Simulation summary

| compound | functional | remark | formation energy (against Mo(s), CH4(g), NH3(g), HCl(g) and H2(g)) [eV] |
|---|---|---|---|
| Mo((CH3)3CN)Cl2 adsorbed on Mo(110) | r2SCAN+rVV10//rev-vdW-DF2 | the same calculation in rev-vdW-DF2 missed its lab check; a bond is so stretched that an adsorbate may be little more than its pieces; some starts fell apart, so it may be short-lived | -1.43 |